DFT results

compound, symmetry, case, functional, remark, result
antifluorite Mg₂Ge, #225, -, DFT (r2SCAN), without LO-TO splitting, highest zone-center phonon frequency 264 cm-1
ScMoSnN, #164, -, DFT-PBEsol, -, density of states within about 0.2 eV of the Fermi level 0.547 states/eV per atom; shear modulus (Hill average) 64.99 GPa; Young's modulus (Hill average) 170.4 GPa; elastic constant C11 232.5 GPa; elastic constant C12 144.3 GPa; elastic constant C13 86.29 GPa
CdInGaSe₂Te₂, #5, "ε = +2.4% along [001], all other strain components zero", hybrid DFT (HSE06), -, theoretical smallest direct gap 1.720 eV
La₂NiCuGe₂, #187, -, DFT-PBEsol, -, "elastic constant C33 116.9 GPa; elastic constant C44 42.67 GPa; Drude plasma energy (mean over directions) 2.980 eV; Drude plasma energy (in the basal plane) 3.569 eV; Drude plasma energy (along c) 1.079 eV; resistivity times mean free path, ρλ (mean over directions) 25.18 10⁻¹⁶ Ω m²"
La₂CoNiO₆, #148, -, DFT (r2SCAN), -, largest spin moment on one atom 1.470 μB
Na2BiIO6, Fm-3m, -, DFT (LDA), -, volume 14.5 Å³/atom
Cs₂HfBr₅I, #107, -, DFT-PBEsol, -, lowest optical phonon at the zone centre (negative if imaginary) 22.04 cm⁻¹; mean electronic relative permittivity 3.657; long-wavelength refractive index (mean over directions) 1.912; birefringence (extraordinary less ordinary index) 0.035
Si₄C₃Ge, #25, under biaxial strain of +2% in the (001) plane, MS-B86bl, doubtful, energy relative to the unstrained cell 9.217 meV/atom
Ba₄Pt, #10, -, HISS, -, density of states within about 0.2 eV of the Fermi level 0.623 states/eV per atom
HgCd₃S₃Se, #160, -, DFT-PBEsol, without LO-TO splitting, highest zone-center phonon frequency 289 cm-1
BaFeZnF₆, #149, -, MACE-MPA-0 (machine-learned potential), -, lowest optical phonon at the zone centre (negative if imaginary) 59.68 cm⁻¹
Ir4P4Te3S, R3, +1.5% biaxial strain in the (0001) plane, MACE-MPA-0 (machine-learned potential), -, volume 18.5 Å³/atom
Mg₃Pt₂CuGa₃, #189, -, r2SCAN+SOC, -, theoretical band gap 0.00 eV
PtMg2, Fm-3m, -, WC, doubtful, density of states within about 0.4 eV of the Fermi level 0.319 states/eV per atom
InBN₂, #115, under biaxial strain of +1.5% in the (110) plane, r2SCAN+rVV10, -, "energy relative to the unstrained cell 4.918 meV/atom; mean in-plane stress, positive in tension 5.293 GPa"
Ti4Si3GeSe4, I-42m, -, OFR2, -, volume 16.2 Å³/atom